Within PBEsol, B1 InN is found to have a lattice constant a of 4.650 Å, a density of 8.510 g/cm³, a mean distance to the nearest neighbour of 2.325 Å, a shortest distance from In to its first shell of neighbours of 2.325 Å and a longest distance from In to its first shell of neighbours of 2.325 Å. Measurements on InN (hexagonal, P63mc) find a density of 6.88 g/cm³ (298 K).
Sn₃Si₃C₄Ge₂ in P3m1 (P = 2 GPa) was studied in r2SCAN+rVV10, where its lattice constant a equals 3.338 Å, its lattice constant c equals 20.34 Å, its density equals 5.361 g/cm³, its mean distance to the nearest neighbour equals 2.056 Å, its shortest distance from Sn to its first shell of neighbours equals 2.078 Å and its longest distance from Sn to its first shell of neighbours equals 2.252 Å.
Within PBEsol, AgSnZnMnSe₄ in C2 (FM configuration) is found to have a lattice constant a of 8.262 Å, a lattice constant b of 11.99 Å, a lattice constant c of 5.842 Å, a density of 5.379 g/cm³ and a mean distance to the nearest neighbour of 2.507 Å.
V₁₁Co in Immm (+1.2% [001] uniaxial strain) was studied in r²SCAN, where its lattice constant a equals 4.208 Å, its lattice constant b equals 5.909 Å, its lattice constant c equals 12.46 Å, its density equals 6.641 g/cm³, its mean distance to the nearest neighbour equals 2.535 Å and its shortest distance from V to its first shell of neighbours equals 2.531 Å.